Simulation summary

Compound	Symmetry	Functional	Formation energy from the elements [eV/atom]
MgSiN₂	P3m1, no. 156	PET-OMAD-S (machine-learned potential)	-0.96